DFT results

crystal; space group; theory; result; measured
Ba(IO3)2; Cm; optB86b-vdW; net magnetization 0.0 Bohr magnetons per atom; -
ordered LiNi2Ge0.5Si0.5; No. 123; DFT-r2SCAN; computed E_gap 0.0 eV; -
intermetallic NbPdCu4; No. 216; DFT-PBE; computed E_gap 0.0 eV; -
BaHf(AsO4)2; No. 12; DFT-HSE06; computed E_gap 6.1 eV; -
sodium platinum hydride Na2PtH6; No. 225; r²SCAN+rVV10; bulk modulus B_0 28 GPa; -
KPtAs; P213; HSE06, intrinsic part, bands filled at 300 K; "spin Hall conductivity (HSE06) 302 ħ/e S/cm; SHC for spin along the spin-current direction (HSE06) 19 ħ/e S/cm"; -
intermetallic DyTl3; No. 221; DFT-r2SCAN; "mass per unit volume 12.25 g/cm³; formation energy ΔE_cp relative to the most competing phases -18 meV/atom; Fermi-level density of states 0.47 per eV per atom"; -
intermetallic Y2Mo3Sn4; No. 71; DFT-PBEsol; "mass per unit volume 7.89 g/cm³; Fermi-level density of states 0.88 per eV per atom"; -
AgGaSiSe4; No. 82; DFT-r2SCAN; computed E_gap 1.0 eV; AgGaSiSe4 (orthorhombic): band gap = 2.42 eV (100 K)
rhodium zirconium nitride RhZr2N2; No. 139; DFT-PBEsol; minimum site-exchange energy of two unlike atoms 6.11 eV; -
rubidium copper selenide RbCu4Se3; No. 123; DFT-r2SCAN; intrinsic resistivity at 300 K 96 μΩ-cm; -
ruthenium boride Ru3B5; No. 187; DFT-r2SCAN; volume 9 Å^3/atom; -
rock-salt CsF; -; a fit to the RPA's screening (on r²SCAN's bands); screening parameter 1.33 Å⁻¹; -
orthorhombic perovskite SrZrO3; No. 62; DFT-r2SCAN; static dielectric constant 36; static permittivity = 30 (ceramic, at 7 GHz)
lithium strontium copper hydride LiSr2CuH6; No. 221; DFT-HSE06; computed E_gap 1.3 eV; -
InHfS2; R-3m; DFT-PBEsol; net magnetization 0.0 Bohr magnetons per atom; -